O-site F dopant in low-density a-InGaZnO4 (4.75 g/cc), charge -1, as a fluoride ion, with two electrons trapped near it, with F bonded to Ga at 1.85 Å, Zn at 2.09 Å, Zn at 2.35 Å
functional: r²SCAN
remark: a learned potential made the glass; in a larger cell the conduction band may take its electrons
highest harmonic vibrational frequency of the defect atoms (host fixed): 464 cm^-1
q_Bader of that F: -0.79 e